compound; space group; system; functional; remark; result
3C-gallium phosphide; -; Se replacing P (SeP), charge +1, atom: Ga with 3 P at 2.34 Å and 1 Se at 2.52 Å, 2.5 Å from the defect; HSE06 ΔSCF on r2SCAN geometries; "such values missed their lab check, which had only other elements; one k-point can split like atoms by about 0.3 eV"; binding-energy shift of the Ga 2p photoemission peak from its position in the defect-free material 0.64 eV
amorphous In-Ga-Zn oxide (In:Ga:Zn = 1:4:1); -; "Ga atom (neighbours O at 1.90, 1.95, 1.95 and 2.04 Å; H at 1.70 Å; nearest metal Zn at 2.84 Å; 1.7 Å from the defect) at an O vacancy holding one H (charge +1; as H on metal; the missing O was bonded to 1 In, 1 Ga and 1 Zn; nearest metals Ga at 2.1 Å, Zn at 2.1 Å, In at 2.7 Å, Ga at 2.7 Å and Zn at 3.1 Å)"; HSE06 ΔSCF on r2SCAN geometries; "not checked against measurements; a learned potential made the glass; without the cell's charged background, about 0.2 eV higher per unit of positive charge"; Ga 2p core-level binding energy shift relative to the Ga average in the defect-free film -0.05 eV
α-quartz SiO2; P3221; Ga on Si's site next to Mg on Si's site, charge -1, atom: Ga with 4 O at 1.77 to 1.97 Å, part of the defect; HSE06 ΔSCF on r2SCAN geometries; such values missed their lab check, which had only other elements; Ga 2p XPS chemical shift vs. Ga on the Si site (q = -1) 0.93 eV
In-Ga-Zn oxide (amorphous, 2:3:1 metal atomic ratio); -; "Ga atom (neighbours O at 1.86, 1.87 and 1.87 Å; H at 1.64 Å; nearest metal Ga at 3.01 Å; 1.64 Å from the defect) at interstitial H (charge -1; as H on metal; nearest metals Ga at 1.6 Å, In at 1.9 Å, Ga at 2.9 Å, In at 3.3 Å and Ga at 3.4 Å)"; r2SCAN ΔSCF; "not checked against measurements; a learned potential made the glass; usually not the lowest form at this charge; includes a lasting rearrangement of the glass; without the cell's charged background, about 0.2 eV higher per unit of positive charge"; Ga 2p core-level binding energy shift relative to the Ga average in the defect-free film 0.08 eV
amorphous In-Ga mixed oxide with a molar In-to-Ga ratio of 1:2; -; "Ga atom (neighbours O at 1.89, 1.91, 1.92, 1.98 and 1.99 Å; nearest metal Ga at 2.94 Å), pristine structure from quench run 6"; HSE06 ΔSCF on r2SCAN geometries; "not checked against measurements; a learned potential made the glass"; Ga 2p core-level binding energy shift relative to the Ga average in the defect-free film -0.54 eV
amorphous Ga-Zn mixed oxide with a molar Ga-to-Zn ratio of 5:1; -; "Ga atom (neighbours O at 1.81, 1.83, 1.90 and 1.98 Å; nearest metal Ga at 3.16 Å; 3.32 Å from the defect) at an O vacancy (charge +2; the missing O was bonded to 3 Ga; nearest metals Ga at 1.8 Å, Ga at 2.4 Å, Ga at 2.6 Å, Ga at 2.9 Å and Ga at 3.3 Å)"; LAK ΔSCF on r2SCAN geometries; "not checked against measurements; a learned potential made the glass; includes a lasting rearrangement of the glass; without the cell's charged background, about 0.2 eV higher per unit of positive charge"; Ga 2p core-level binding energy shift relative to the Ga average in the defect-free film 0.36 eV
amorphous In-Ga oxide (In:Ga = 1:5); -; "Ga atom (neighbours O at 1.83, 1.86, 1.91 and 1.93 Å; nearest metal Ga at 2.72 Å; 2.26 Å from the defect) at an O vacancy (charge +2; the missing O was bonded to 3 Ga; nearest metals Ga at 1.8 Å, Ga at 2.3 Å, Ga at 2.4 Å, Ga at 2.5 Å and In at 3.5 Å)"; HSE06 ΔSCF on r2SCAN geometries; "not checked against measurements; a learned potential made the glass; without the cell's charged background, about 0.2 eV higher per unit of positive charge"; Ga 2p core-level binding energy shift relative to the Ga average in the defect-free film 1.06 eV
amorphous Ga-Zn mixed oxide with a molar Ga-to-Zn ratio of 1:2; -; "Ga atom (with a share of the trapped electrons; neighbours O at 1.84, 1.91 and 1.94 Å; nearest metal Ga at 2.47 Å; 2.56 Å from the defect) at interstitial H (charge -1; as a hydroxyl; nearest metals Zn at 2.4 Å, Zn at 2.5 Å, Ga at 2.6 Å, Zn at 2.7 Å and Ga at 3.2 Å)"; HSE06 ΔSCF on r2SCAN geometries; "not checked against measurements; a learned potential made the glass; the structure isn't a minimum in HSE06; metals trap two of the electrons, and in HSE06 such forms are almost never as stable as charge +1; includes a lasting rearrangement of the glass; without the cell's charged background, about 0.2 eV higher per unit of positive charge"; Ga 2p core-level binding energy shift relative to the Ga average in the defect-free film -0.02 eV